Computed values

1. zincblende ZnS(110) surface with one H2S adsorbed per surface Zn atom and 1/3 of the molecules dissociated to SH + H, band of the rock of SH2 bonded to Zn (mixed with the wag of SH2 bonded to Zn; the higher in wavenumber of 2 such; one mode per cell) at the reacting site before the step S-H* + HfCl4 → S-HfCl3* + HCl, 1.2 nm² surface cell: r2SCAN+rVV10 portion of the band attributable to the stated motion 60 %